Calculations on monoclinic barium palladium antimonide (BaPd3Sb2) [C2/m, monoclinic] with r2SCAN+rVV10 yield a ΔE_f of -0.73 eV/atom.